tetragonal Zr2Ti2SbAs (I4mm) / DFT (r2SCAN) / elastic modulus c11: 188 GPa / elastic modulus c12: 112 GPa / elastic modulus c13: 89.9 GPa / elastic modulus c33: 234 GPa / elastic modulus c44: 55.9 GPa / elastic modulus c66: 120 GPa
HfZrNi (Fmmm) / DFT (r2SCAN) / elastic modulus c11: 184 GPa / elastic modulus c12: 81.6 GPa / elastic modulus c13: 102 GPa / elastic modulus c22: 205 GPa / elastic modulus c23: 130 GPa / elastic modulus c33: 182 GPa
Ag3SnSe4 (I-42m) / r²SCAN+rVV10 / elastic modulus c11: 60.7 GPa / elastic modulus c12: 52.3 GPa / elastic modulus c13: 52.3 GPa / elastic modulus c33: 62.7 GPa / elastic modulus c44: 13.8 GPa / elastic modulus c66: 15.1 GPa
triclinic NiCr3P6Te2O24 (P1) / r²SCAN+U / elastic modulus c44: 56.3 GPa / elastic modulus c55: 58.8 GPa / elastic modulus c66: 55.4 GPa / elastic modulus c14: -13.7 GPa / elastic modulus c15: 10.9 GPa / elastic modulus c16: 1.0 GPa
orthorhombic CaCuScS3 (Cmcm) / DFT (r2SCAN) (remark: elastically unstable) / elastic modulus c44: -5.2 GPa / elastic modulus c55: 41.5 GPa / elastic modulus c66: 48.7 GPa
monoclinic In3SbTe6 (P2_1/m) / r²SCAN+rVV10 / elastic modulus c44: 18.1 GPa / elastic modulus c55: 8.4 GPa / elastic modulus c66: 5.5 GPa / elastic modulus c15: -6.8 GPa / elastic modulus c25: 1.0 GPa / elastic modulus c35: 0.0 GPa
B2 KCl (Pm-3m) / r²SCAN+rVV10 / elastic modulus c11: 57.9 GPa / elastic modulus c12: 9.0 GPa / elastic modulus c44: 10.3 GPa
triclinic Na2Mg(SeO4)2·2H2O (P-1) / DFT (r2SCAN) / elastic modulus c44: 24.8 GPa / elastic modulus c55: 26.3 GPa / elastic modulus c66: 21.5 GPa / elastic modulus c14: 3.0 GPa / elastic modulus c15: -1.0 GPa / elastic modulus c16: -15.8 GPa